Task: estimate the HISS result for a near-interface Si dangling bond with two C and one N back-bonds at nitrided SiO2 on 4H-SiC(11-20) (0.6 Å into the 4H-SiC from interface 2, total charge 0, reaction: Si• + H2 → Si-H + H) (remark: one path at one site in one model; the same calculation in HSE06 missed its lab check).
Answer: IS energy referenced to the separated reactants, neutral dangling bond and gas-phase H2 0.41 eV and energy of the separated products relative to the separated reactants 0.54 eV

Q: What does HSE06 give for the •Si≡O3 defect near the SiO2/Si(001) interface (3.1 Å into the amorphous SiO2 from interface 1, total charge 0, reaction: Si• + H2 → Si-H + H) (remark: one path at one site in one model; this method missed its lab check)?
A: The IS energy referenced to the separated reactants, neutral dangling bond and gas-phase H2 is 0.00 eV, the transition-state energy relative to the isolated neutral dangling bond and gas-phase H2 is 0.45 eV and the energy of the separated products relative to the separated reactants is 0.24 eV.